Calculated properties

Crystal & Space group & System & Functional & Remark & Result \\
\hline
aqueous cleavage of the Si-O bond of Si(CH3)3-OSi(OH)3 (a cluster model of a silylated oxide or low-k film) by water (helped by NH4⁺) & - & microsolvated by 3 additional H2O, c(etchant) = 1 mol/L, direct path without an adduct & ωB97M-V/C-PCM//B3LYP-D4 & this method missed its lab check & largest free energy barrier at 25 °C measured from the reactants or any preceding minimum 137.2 kJ mol⁻¹; log10 of the Eyring rate constant per bond (s⁻¹) at 25 °C and 1 M etchant -11.2 \\
NH3 adsorbed on Ru(0001) precovered with 1.3 (EtCp) per nm² & - & 1.59 nm² cell & rev-vdW-DF2 & this method missed its lab check on clean surfaces; the clean surface's cell may differ in width & weakening of adsorption relative to the clean surface (positive if weaker) 0.19 eV \\
Si(SiH$_{3}$)$_{3}$-F + OH⁻ (Si-F cleavage in water, cluster model of halogen-etched Si) & - & extra explicit waters: 4, etchant: 1 M, mechanism: associative & ωB97M-V/SMD//B3LYP-D4 & this method missed its lab check & complexation free energy at 25 °C (reactant complex minus separated reactants) 14.2 kJ mol⁻¹; ΔG$_{IM}$ relative to the sum of the isolated reactants (adduct intermediate, T = 25 °C) -22.6 kJ mol⁻¹; Gibbs free energy of TS2 (Si–F bond cleavage) relative to the separated reactants at 25 °C -3.0 kJ mol⁻¹; G$_{rel}$ of the product complex (25 °C, reference: infinitely separated reactants) -35.8 kJ mol⁻¹ \\
TS1 (NbO(OH)2-ONbO(OH)2 + HCl, Nb–O cleavage, Nb2O5 cluster model, aq.) & - & 3 further explicit waters, etchant at 1 mol/L, its parts already together, a path on which the metal first binds the new group; at this point: Nb-Cl forms & B3LYP-D4/C-PCM & - & Nb–O distance to the leaving group 1.914 angstrom; imaginary frequency magnitude 83 cm^-1; bond-forming Nb–Cl distance 3.215 angstrom; angle between the forming bond and the leaving-group bond 77 degrees \\
perovskite compound BaTiO$_{3}$ & - & (111) film at 0% biaxial strain, space group Cm, pseudocubic axes a ≤ b ≤ c & PBEsol on r2SCAN+rVV10 geometries & not checked against measurements; functionals give different space groups & average oxygen Born charge along a -3.04 e; mean O BEC along b -2.98 e; mean cc component of the Born effective charge tensor of O -2.98 e \\
ferroelectric orthorhombic hafnium oxide & - & Pd interstitial (Pd$_{\mathrm{i}}$), lowest-energy structure on the migration pathway & DFT-r2SCAN & not checked against measurements & lowest eigenvalue of the elastic dipole tensor in charge state 0 (positive for lattice expansion) 12.3 eV; intermediate eigenvalue of the elastic dipole tensor in charge state 0 (positive for lattice expansion) 21.2 eV; largest eigenvalue of the defect force-dipole tensor at charge 0 (positive when the defect expands the lattice) 30.5 eV \\
gaseous VI3 & - & name: vanadium triiodide & ωB97M-V without VV10//ωB97X-D3(BJ) & - & permanent electric dipole moment 0.33 D \\
Al(C$_{2}$H$_{5}$)$_{2}$I adsorbed on θ-CuAl$_{2}$(001) with Al termination & - & - & r2SCAN+rVV10//rev-vdW-DF2 & the same calculation in rev-vdW-DF2 missed its lab check & surface binding energy of the adsorbate, E$_{b}$ (negative if bound) -1.65 eV; formation energy relative to Al(s), CH$_{4}$(g), HI(g) and H$_{2}$(g) 0.45 eV \\
reaction Mo((CH3)3CN)2(N(CH3)2)2* → Mo((CH3)3CN)2(N(CH3)2)* + N(CH3)2* on Mo(110) precovered with 1.7 N(CH3)2 per nm² & - & 1.75 nm² surface supercell & harmonic transition-state theory on r2SCAN+rVV10//rev-vdW-DF2 & the same calculation in rev-vdW-DF2 missed its lab check on clean surfaces' barriers; may be too fast, as any rise to the separated fragments isn't counted & 200 °C forward rate constant, log10(k/s⁻¹) 11.5; 300 °C forward rate constant, log10(k/s⁻¹) 11.8; 400 °C forward rate constant, log10(k/s⁻¹) 12.0; log10(reaction probability per collision from the gas) at 300 °C, site blocking by the layer ignored 0.0 \\
alpha-alumina & - & Al vacancy defect (VAl), Q = +3, S = 2, ~C1 & DFT-HSE06 & a lower, rearranged state exists; the state is in doubt; the ground state is unsure & total spin population on the Al atoms -0.07 electrons; total spin population on the O atoms 4.07 electrons \\
amorphous Si$_{3}$N$_{4}$, surface groups: 4.3 NH$_{2}$/nm² + 4.3 NH/nm² & - & reaction N-H* + Si3H8 → N-SiH(SiH3)2* + H2, 1.16 nm² supercell, gas pressure 10 Pa & transition-state theory on HSE06-D3(BJ)//r2SCAN+rVV10 & r2SCAN+rVV10 missed its lab check on sticking probabilities; a higher saddle may lie on the way; a lower path may exist; its edge-sharing tetrahedra may be unusually reactive; one patch of a glass that a learned potential made; the slab has a lower form; with estimated vibrations & log10 of the site-normalized net reaction rate in s⁻¹ at 150 °C, with competing channels neglected -8.7; log10 of the site-normalized net reaction rate in s⁻¹ at 250 °C, with competing channels neglected -7.4; log10 of the site-normalized net reaction rate in s⁻¹ at 350 °C, with competing channels neglected -6.5; log10 of the site-normalized net reaction rate in s⁻¹ at 450 °C, with competing channels neglected -5.8 \\
Mo(HCl)(NH)Cl on β-Mo$_{2}$N(001) with both Mo and N atoms in the terminating layer & - & - & rev-vdW-DF2 & some starts fell apart, so it may be short-lived & adsorbate N–H bond length 1.02 angstrom \\
free pair of neutral potassium and zinc atoms & - & lowest electronic state found, relative to the separated-atom limit & scalar-relativistic MP2 & not checked against measurements & pair potential V(r) at r = 3 Å 0.197 eV; pair potential V(r) at r = 3.25 Å 0.069 eV \\
clean W(110) & - & N atom (bonded to O, and to 3 W of the surface) of intact adsorbed NO, adsorbed at an areal density of 0.88/nm² & r2SCAN on r2SCAN+rVV10 geometries & at best metastable, as a reacted form is lower & Bader charge on N in the ground state -0.80 e; final-state Bader charge of N, including the core-hole charge -0.80 e; number of electrons gained by the adsorbate on core-hole formation from Bader analysis, which overestimates the charge transfer 0.84 \\
wurtzite BeO & P63mc & Ge on Be's site, neutral, 1e20 defects/cm³ & r2SCAN + T-matrix and Boltzmann transport & this method missed its lab check & mean phonon-defect scattering rate τ⁻¹ at 3 THz from the mass perturbation V$_{M}$ alone 4.4 ns⁻¹; mean phonon-defect scattering rate τ⁻¹ at 4 THz from the mass perturbation V$_{M}$ alone 27 ns⁻¹; mean phonon-defect scattering rate τ⁻¹ at 6 THz from the mass perturbation V$_{M}$ alone 390 ns⁻¹; mean phonon-defect scattering rate τ⁻¹ at 8 THz from the mass perturbation V$_{M}$ alone 94 ns⁻¹; mean phonon-defect scattering rate τ⁻¹ at 12 THz from the mass perturbation V$_{M}$ alone 51 ns⁻¹; mean phonon-defect scattering rate τ⁻¹ at 16 THz from the mass perturbation V$_{M}$ alone 64 ns⁻¹ \\
a-InGaZnO (In:Ga:Zn = 2:1:3) & - & O atom (bonded to 3 In; to 4 In without the defect; 3.02 Å from the defect) at an O vacancy holding one H (charge -1; as H on metal; the missing O was bonded to 2 In and 2 Zn; nearest metals Zn at 1.9 Å, In at 1.9 Å, Zn at 2.3 Å, In at 2.6 Å and Zn at 3.7 Å) & DFT-r2SCAN & such values missed their lab check; a learned potential made the glass; it may ionize in a larger cell; metals trap two of the electrons, and in HSE06 such forms are almost never as stable as charge +1 & ¹⁷O quadrupole coupling C_Q (eQV_zz/h) 3.37 MHz; quadrupole asymmetry parameter η 0.29 \\